First-principles data

| Compound | Symmetry | Case | Theory | Calculated band gap Eg [eV] |
|---|---|---|---|---|
| Li3Al2GaO6 (lithium aluminum gallium oxide) | C2/m, #12 | - | evGW0@r2SCAN | 8.42 |
| AgSn4Se5 (silver tin selenide) | I4/m, #87 | - | PBEsol | 0.00 |
| GaSnBi | Cm | - | MS-B86bl | 0.00 |
| ZrTiMo2C4 (zirconium titanium molybdenum carbide) | C2/m, #12 | (0 1 0) face, 7.7 Å thick | HSE06 | 0.00 |
| Al3Cu2CoZrScLi | Pm, #6 | - | HSE06 | 0.00 |
| SbS2 | C2/m, #12 | two-dimensional (2D) nanosheet, thickness of 4 layers | HSE06+D3 | 1.72 |
| PdAg2 | Pnma | (001) surface, 9.1 Å film | HISS | 0.00 |
| Sc3As2S | - | (10-10)-cut slab, around 10 Å thick, {211} surface in the parent cubic setting | PBEsol | 0.00 |
| Na3Sr3Sb2Bi | P-62m, #189 | - | HSE06 | 1.19 |
| Li-Nb-Fe-Sn compound LiNbFeSn | F-43m, #216 | (1 1 0) face, 4.3 Å thick | PBEsol | 0.00 |
| VPdS2 (vanadium palladium sulfide) | P-6m2, #187 | (11-20) face, 9.2 Å thick | HSEsol | 0.00 |
| γ-H4NBr | P4/nmm, #129 | two-dimensional (2D) nanosheet, thickness of 2 layers | r²SCAN | 5.08 |